When the reaction Al* + 3 F* + 3 SiBr4(g) → Al vacancy + AlBr3(g) + 3 SiFBr3(g) at a top Al atom (originally bonded to 3 F and 3 O) on fluorinated α-Al2O3(0001), with 10.2 F per nm² (in a rebuilt form of the surface, 1.37 nm² cell) is calculated with rev-vdW-DF2//r2SCAN+rVV10 (remark: r2SCAN+rVV10 missed its lab check on which materials etch; the starting site has a lower form; the surface has many rebuilt forms, and lower ones may exist), the overall reaction energy per removed atom is 3.32 eV.
When the reaction Mg* + 2 F* + 2 Al(CH3)3(g) → Mg vacancy + Mg(CH3)2(g) + 2 AlF(CH3)2(g) at a top Mg atom (originally bonded to 5 F) on MgF2(110) facet (surface unit cell of 1.58 nm²) is calculated with ωB97M-V//r2SCAN+rVV10 (remark: r2SCAN+rVV10 missed its lab check on which materials etch), the overall reaction energy per removed atom is 5.84 eV.
We ran HSE06-D3(BJ)//r2SCAN+rVV10 on the reaction Hf* + 4 CH3COOH(g) → Hf vacancy holding 4 H + Hf(CH3COO)4(g) at a top Hf atom (originally bonded to 6 O) on bare monoclinic HfO2(-111) (1.31 nm² cell) (remark: r2SCAN+rVV10 missed its lab check on which materials etch; the last uptake includes an O atom's return to its site) and found that its overall reaction energy per removed atom is -1.74 eV.
We ran ωB97M-V//r2SCAN+rVV10 on the reaction Mg* + 2 Cl* + HNMe2(g) → Mg vacancy + MgCl(NMe2)(g) + HCl(g) at a top Mg atom (originally bonded to 5 Cl) on MgCl2(10-14) facet (surface unit cell of 1.56 nm²) (remark: r2SCAN+rVV10 missed its lab check on which materials etch) and found that its overall reaction energy per removed atom is 5.01 eV.
We ran r2SCAN+rVV10 on the etch reaction ZrF4(s) + 4 CF3COOH(g) → Zr(CF3COO)4(g) + 4 HF(g) of ZrF4 (bulk) (C2/c) and found that its overall reaction energy per removed atom is 3.34 eV.
We ran HSE06-D3(BJ)//r2SCAN+rVV10 on the reaction Zr* + 4 F* + CO(g) → Zr vacancy + ZrF4(CO)(g) at a top Zr atom (originally bonded to already come out onto the surface, 6.4 Å from its site, and has 6 F) on fluorinated m-ZrO2(-111) with 18.0 F/nm² (rebuilt surface, 1.33 nm² simulation cell) (remark: not checked against measurements; the surface has many rebuilt forms, and lower ones may exist; the surface is metastable, as it has a lower form) and found that its overall reaction energy per removed atom is 2.16 eV.
When the reaction Sn* + 4 F* + 4 Hacac(g) → Sn vacancy + Sn(acac)4(g) + 4 HF(g) at a top Sn atom (originally bonded to 5 O and 1 F) on fluorinated rutile SnO2(110), with 9.3 F per nm² (1.29 nm² cell) is calculated with r2SCAN+rVV10 (remark: this method missed its lab check on which materials etch; sensitive to the slab's thickness), the overall reaction energy per removed atom is 6.19 eV.
When the reaction Y* + 3 F* + 2 Al(CH3)3(g) → Y vacancy + YF(CH3)2(g) + 2 AlF(CH3)2(g) at a top Y atom (originally bonded to 8 F) on YF3(010) facet (surface unit cell of 1.66 nm²) is calculated with ωB97M-V//r2SCAN+rVV10 (remark: r2SCAN+rVV10 missed its lab check on which materials etch), the overall reaction energy per removed atom is 7.85 eV.
When the reaction Sn* + 4 F* + 4 HCl(g) → Sn vacancy + SnCl4(g) + 4 HF(g) at a top Sn atom (originally bonded to 6 F) on SnF4(001) facet (surface unit cell of 1.65 nm²) is calculated with rev-vdW-DF2//r2SCAN+rVV10 (remark: r2SCAN+rVV10 missed its lab check on which materials etch), the overall reaction energy per removed atom is 1.80 eV.
We ran ωB97M-V//r2SCAN+rVV10 on the etch reaction LaF3(s) + CH3SH(g) → LaF2(SCH3)(g) + HF(g) of LaF3 (bulk) (P-3c1) (remark: only r2SCAN+rVV10 has a lab check's verdict) and found that its overall reaction energy per removed atom is 5.71 eV.
We ran HSE06-D3(BJ)//r2SCAN+rVV10 on the reaction Ba* + 2 F* + Sn(acac)2(g) → Ba vacancy + BaF(acac)(g) + SnF(acac)(g) at a top Ba atom (originally bonded to 7 F) on BaF2(111) facet (surface unit cell of 1.48 nm²) (remark: r2SCAN+rVV10 missed its lab check on which materials etch) and found that its overall reaction energy per removed atom is 5.33 eV.
When the etch reaction CoO(s) + 2 Hacac(g) → Co(acac)2(g) + H2O(g) of bulk CoO (Fm-3m) is calculated with r2SCAN+rVV10 (remark: another spin state is close in energy), the overall reaction energy per removed atom is 0.18 eV.
We ran rev-vdW-DF2//r2SCAN+rVV10 on the reaction Hf* + 4 F* + 3 C2H6(g) → Hf vacancy + HfF(C2H5)3(g) + 3 HF(g) at a top Hf atom (originally bonded to 6 F) on amorphous HfF4 (surface unit cell of 1.39 nm²) (remark: r2SCAN+rVV10 missed its lab check on which materials etch; one site of one small amorphous model) and found that its overall reaction energy per removed atom is 9.51 eV.
When the reaction Hf* + 4 F* + 4 Sn(acac)2(g) → Hf(acac)4(g) + 4 SnF(acac)(g) at the added Hf atom (originally bonded to 6 F) on HfF4(100) with one added HfF4 unit (1.52 nm² cell) is calculated with ωB97M-V//r2SCAN+rVV10 (remark: r2SCAN+rVV10 missed its lab check on which materials etch), the overall reaction energy per removed atom is 1.13 eV.
When the etch reaction ZnF2(s) + HBr(g) → ZnFBr(g) + HF(g) of ZnF2 (bulk) (P42/mnm) is calculated with RPBE//r2SCAN+rVV10 (remark: only r2SCAN+rVV10 has a lab check's verdict), the overall reaction energy per removed atom is 0.48 eV.
When the reaction Hf* + 4 Cl* + 2 HI(g) → Hf vacancy + HfCl2I2(g) + 2 HCl(g) at a top Hf atom (originally bonded to 4 O and 3 Cl) on surface-chlorinated monoclinic HfO2(-111) (Cl coverage: 9.2 atoms/nm²) (surface unit cell of 1.31 nm²) is calculated with HSE06-D3(BJ)//r2SCAN+rVV10 (remark: r2SCAN+rVV10 missed its lab check on which materials etch; includes the strain of a crowded layer; may include a rearrangement of the surface), the overall reaction energy per removed atom is 2.05 eV.
We ran HSE06-D3(BJ)//r2SCAN+rVV10 on the etch reaction AlF3(s) + 3 HBr(g) → AlBr3(g) + 3 HF(g) of bulk AlF3 (R-3c) (remark: only r2SCAN+rVV10 has a lab check's verdict) and found that its overall reaction energy per removed atom is 3.52 eV.
We ran r2SCAN+rVV10 on the etch reaction 1/2 Cu2O(s) + CH3COOH(g) → Cu(CH3COO)(g) + 0.5 H2O(g) of Cu2O (bulk) (Pn-3m) and found that its overall reaction energy per removed atom is 2.69 eV.
We ran ωB97M-V//r2SCAN+rVV10 on the reaction Li* + F* + HCl(g) → Li vacancy + LiCl(g) + HF(g) at a top Li atom (originally bonded to 5 F) on LiF(100) facet (surface unit cell of 1.18 nm²) (remark: r2SCAN+rVV10 missed its lab check on which materials etch) and found that its overall reaction energy per removed atom is 3.69 eV.
We ran RPBE//r2SCAN+rVV10 on the reaction Ga* + 3 F* + 3 Hhfac(g) → Ga(hfac)3(g) + 3 HF(g) at the added Ga atom (originally bonded to 6 F) on GaF3(01-12) with one added GaF3 unit (2.01 nm² cell) (remark: r2SCAN+rVV10 missed its lab check on which materials etch) and found that its overall reaction energy per removed atom is 0.57 eV.
When the etch reaction 1/2 In2O3(s) + 3 Hhfac(g) → In(hfac)3(g) + 1.5 H2O(g) of In2O3 (bulk) (Ia-3) is calculated with rev-vdW-DF2//r2SCAN+rVV10 (remark: only r2SCAN+rVV10 has a lab check's verdict), the overall reaction energy per removed atom is -0.16 eV.
When the reaction Ga* + 3 F* + H(Me2amd)(g) → Ga vacancy + GaF2(Me2amd)(g) + HF(g) (Me2amd = N,N'-dimethylacetamidinate) at a top Ga atom (originally bonded to 3 F and 2 O) on fluorinated β-Ga2O3(010), with 11.6 F per nm² (1.37 nm² cell) is calculated with r2SCAN+rVV10 (remark: this method missed its lab check on which materials etch; the surface is metastable, as it has a lower form), the overall reaction energy per removed atom is 4.23 eV.
When the reaction Mo* + 2 Hhfac(g) → Mo(hfac)2(g) + H2(g) at the added Mo atom (originally bonded to 4 Mo) on Mo(110) (one adatom) (surface unit cell of 1.75 nm²) is calculated with RPBE//r2SCAN+rVV10 (remark: not checked against measurements; another spin state is close in energy), the overall reaction energy per removed atom is 0.58 eV.
When the reaction Co* + 2 Cl* + pyridine(g) → CoCl2(py)(g) (py = pyridine) at the added Co atom (originally bonded to 4 Cl) on (10-14) CoCl2 with one additional CoCl2 unit (surface unit cell of 1.49 nm²) is calculated with HSE06-D3(BJ)//r2SCAN+rVV10 (remark: not checked against measurements), the overall reaction energy per removed atom is 0.04 eV.